Computed values

formula, functional, energy difference ΔE with respect to the starting configuration [eV]
"Si: the Si(001) surface with 3 Ge and 2 H added, and 1 Si removed, structure 663b38", PBEsol, 0.34